DFT results

amorphous SiO2 with 4.1 OH/nm², bis(ethylcyclopentadienyl)ruthenium adsorbed on a full inhibitor layer of phenol (bound by phenol + OH* → C6H5O* + H2O; 4.1 per nm²), in-plane cell area 1.45 nm², pressure of the gas 10 Pa; transition-state theory on rev-vdW-DF2//r2SCAN+rVV10 (remark: not checked against measurements; one patch of a glass that a learned potential made; the slab has a lower form; with estimated vibrations); log10 θ_eq of the intact molecule at 250 °C, neglecting reactions: -7.5
amorphous HfO2 with 6.7 OH/nm², reaction C4H11O3Si* + H* → C4H10 + H2O3Si* at a full inhibitor layer of butyltrihydroxysilane (bound by Si(nBu)(OH)3 + OH* → SiC4H11O3* + H2O; 4.2 per nm²), supercell area of 1.19 nm²; ωB97M-V//r2SCAN+rVV10 (remark: r2SCAN+rVV10 missed its lab check on layers' densities and losses; one patch of a glass that a learned potential made; other bonds change too); reaction energy to the adsorbed products: 0.24 eV; energy change of reaction, with the gaseous product released from the surface: 0.46 eV; desorption energy E_des of the gas-phase product: 0.22 eV
bare W(110), tetrakis(tert-butoxo)hafnium adsorbed on a full inhibitor layer of butanethiol (bound by BuSH → C4H9S* + ½ H2; 6.1 per nm²), less one molecule per cell,, 1.48 nm² cell; transition-state theory on r2SCAN+rVV10 (remark: not checked against measurements; the reference layer relaxed to a lower form; with estimated vibrations); Arrhenius parameter E_a of molecular desorption at 250 °C: 0.82 eV; log10 of the attempt frequency for molecular desorption in s⁻¹ at 250 °C: 20.8; log10 of the rate constant for non-dissociative desorption in s⁻¹ at 150 °C: 11.0; log10 of the rate constant for non-dissociative desorption in s⁻¹ at 250 °C: 12.9
hydroxylated monoclinic ZrO2(-111), with 4.5 bridging OH per nm², carrying the product of O-H* + MoCp2H2 → O-MoH2(C5H5)* + CpH, H2 adsorbed, supercell area of 1.33 nm²; transition-state theory on ωB97M-V//r2SCAN+rVV10 (remark: not checked against measurements); log10 of the rate constant for non-dissociative desorption in s⁻¹ at 150 °C: 12.6; log10 of the rate constant for non-dissociative desorption in s⁻¹ at 250 °C: 12.8; log10 of the rate constant for non-dissociative desorption in s⁻¹ at 350 °C: 12.9; log10 of the rate constant for non-dissociative desorption in s⁻¹ at 450 °C: 13.0